DFT results

clean W(110) surface, reaction Ta(NMe2)5 → Ta(NMe2)4* + NMe2* (Ta(NMe2)5 = pentakis(dimethylamido)tantalum) at a full inhibitor layer of butanethiol (bound by BuSH → C4H9S* + ½ H2; 6.1 per nm²), 1.48 nm² cell by r²SCAN+rVV10 (remark: not checked against measurements; a surface atom is drawn up, over an unknown barrier; from a constrained structure, not a true saddle; its electronic state is in doubt) => ΔE‡ relative to the separated reactants 10.21 eV, reaction barrier from the adsorbed state 10.76 eV, shift of the transition-state energy by the inhibitor, inhibited less uninhibited surface, each at its best site 12.76 eV
clean Ru(0001) surface, reaction RuO4 → RuO3* + O* at a full inhibitor layer of benzenethiol (bound by PhSH → C6H5S* + ½ H2; 1.9 per nm²), 1.57 nm² cell by optB88-vdW//r²SCAN+rVV10 (remark: not checked against measurements; an unconfirmed saddle; its electronic state is in doubt; the inhibitors move aside, over an unknown barrier) => ΔE‡ relative to the separated reactants -3.43 eV, shift of the transition-state energy by the inhibitor, inhibited less uninhibited surface, each at its best site 1.13 eV
aminated monoclinic HfO2(001), with 3.8 bridging NH2 and 3.8 bridging OH per nm², reaction N-H* + Ru(tmm)(CO)3 → N-Ru(CO)3(tmm·H)* (Ru(tmm)(CO)3 = tricarbonyl(trimethylenemethane)ruthenium), 1.06 nm² cell by ωB97M-V//r²SCAN+rVV10 (remark: not checked against measurements; the slab has a lower form) => reaction energy from the separated reactants to the adsorbed products 0.09 eV
bare TiN(100), reaction Ru(EtCp)(NC4H4) → Ru(EtCp)* + NC4H4* (Ru(EtCp)(NC4H4) = (ethylcyclopentadienyl)(pyrrolyl)ruthenium) at a full inhibitor layer of acetylacetone (enol) (bound by Hacac → C5H7O2* + ½ H2; 3.4 per nm²), 1.78 nm² cell, gas at 10 Pa by transition-state theory on optB88-vdW//r²SCAN+rVV10 (remark: not checked against measurements; a surface atom is drawn up, over an unknown barrier; from a constrained structure, not a true saddle; its electronic state is in doubt; the final products' energy is unknown; with estimated vibrations) => log10 of net reaction events per site per second at 150 °C, disregarding competing reactions -71.2, log10 of net reaction events per site per second at 250 °C, disregarding competing reactions -57.8, log10 of net reaction events per site per second at 350 °C, disregarding competing reactions -48.7
amorphous SiO2 with 4.1 OH per nm², reaction [C2H3O2]* + Ru(cymene)(chd) → [C2H3O2]Ru(cymene)* + chd (Ru(cymene)(chd) = (1,3-cyclohexadiene)(p-cymene)ruthenium) at a full inhibitor layer of acetic acid (bound by AcOH + OH* → C2H3O2* + H2O; 3.4 per nm²), 1.45 nm² cell, gas at 10 Pa by transition-state theory on rev-vdW-DF2//r²SCAN+rVV10 (remark: not checked against measurements; from a constrained structure, not a true saddle; one patch of a glass that a learned potential made; the products lie above the transition state; the slab has a lower form; with estimated vibrations) => log10 of net reaction events per site per second at 150 °C, disregarding competing reactions -29.9, log10 of net reaction events per site per second at 250 °C, disregarding competing reactions -24.4, log10 of net reaction events per site per second at 350 °C, disregarding competing reactions -20.8
clean Cu(111) surface, reaction [C4H9S]* + Ru(EtCp)(dmpd) → dmpd* + [C4H9S]Ru(EtCp) (Ru(EtCp)(dmpd) = (2,4-dimethylpentadienyl)(ethylcyclopentadienyl)ruthenium) at a full inhibitor layer of butanethiol (bound by BuSH → C4H9S* + ½ H2; 6.1 per nm²), 1.48 nm² cell, gas at 10 Pa by transition-state theory on optB88-vdW//r²SCAN+rVV10 (remark: not checked against measurements; a surface atom is drawn up, over an unknown barrier; an inhibitor lifts off the surface, over an unknown barrier; from a constrained structure, not a true saddle; its electronic state is in doubt; the final products' energy is unknown; with estimated vibrations) => log10 of net reaction events per site per second at 150 °C, disregarding competing reactions -43.6, log10 of net reaction events per site per second at 250 °C, disregarding competing reactions -35.4, log10 of net reaction events per site per second at 350 °C, disregarding competing reactions -29.9
clean Mo(110) surface, reaction MoO2Cl2 → MoOCl2* + O* at a full inhibitor layer of pyridine (bound by pyridine → C5H4N* + ½ H2; 4.6 per nm²), 1.54 nm² cell by r²SCAN+rVV10 (remark: not checked against measurements; other bonds change too; the inhibitors move aside, over an unknown barrier; the top may be a constrained point on the way into the layer; the top may be too high) => ΔE‡ relative to the separated reactants -0.90 eV, shift of the transition-state energy by the inhibitor, inhibited less uninhibited surface, each at its best site 4.26 eV
bare C54-phase TiSi2(001), reaction C6H6N* + H2O → aniline + OH* at a full inhibitor layer of aniline (bound by aniline → C6H6N* + H*; 4.5 per nm²), 1.57 nm² cell by RPBE//r²SCAN+rVV10 (remark: r2SCAN+rVV10 missed its lab check on layers' densities and losses; the slab has a lower form) => reaction energy from the separated reactants to the adsorbed products -0.01 eV, overall energy change of reaction from isolated reactants to isolated products -0.55 eV, desorption energy of the gaseous by-product -0.54 eV
amorphous MoO3 with 4.1 × 10¹⁴ OH/cm² (model of Mo native oxide), reaction O-H* + Ru(EtCp)2 → O-Ru(EtCp)* + EtCpH (Ru(EtCp)2 = bis(ethylcyclopentadienyl)ruthenium) at a full inhibitor layer of pyridine (bound by pyridine → C5H4N* + H*; 2.0 per nm²), less one molecule per cell,, 1.46 nm² cell, gas at 10 Pa by transition-state theory on HSE06-D3(BJ)//r²SCAN+rVV10 (remark: not checked against measurements; a structure isn't fully relaxed; from a constrained structure, not a true saddle; one patch of a glass that a learned potential made; with estimated vibrations) => log10 of net reaction events per site per second at 150 °C, disregarding competing reactions -12.7, log10 of net reaction events per site per second at 250 °C, disregarding competing reactions -9.4, log10 of net reaction events per site per second at 350 °C, disregarding competing reactions -7.3
CoSi2(111) terminating in a Si-Co-Si sandwich layer, without adsorbates, reaction [C4H9S]* + HfCl4 → Cl* + [C4H9S]HfCl3 at a full inhibitor layer of butanethiol (bound by BuSH → C4H9S* + H*; 3.6 per nm²), less one molecule per cell,, 1.10 nm² cell, gas at 10 Pa by transition-state theory on r²SCAN+rVV10 (remark: not checked against measurements; with estimated vibrations) => log10 of net reaction events per site per second at 150 °C, disregarding competing reactions -8.1, log10 of net reaction events per site per second at 250 °C, disregarding competing reactions -5.5, log10 of net reaction events per site per second at 350 °C, disregarding competing reactions -3.7
amorphous Si3N4 with surface densities of 4.3 NH2 and 4.3 NH per nm², reaction [C2H4S2]H* + Ru(EtCp)2 → [C2H4S2]Ru(EtCp)* + EtCpH (Ru(EtCp)2 = bis(ethylcyclopentadienyl)ruthenium) at a full inhibitor layer of 1,2-ethanedithiol (bound by ethanedithiol + NH2* → C2H5S2* + NH3; 3.4 per nm²), 1.16 nm² cell, gas at 10 Pa by transition-state theory on optB88-vdW//r²SCAN+rVV10 (remark: not checked against measurements; crowded by its periodic images; its edge-sharing tetrahedra may be unusually reactive; one patch of a glass that a learned potential made; the reference layer relaxed to a lower form; the slab has a lower form; with estimated vibrations) => log10 of net reaction events per site per second at 150 °C, disregarding competing reactions -7.8, log10 of net reaction events per site per second at 250 °C, disregarding competing reactions -6.4, log10 of net reaction events per site per second at 350 °C, disregarding competing reactions -5.5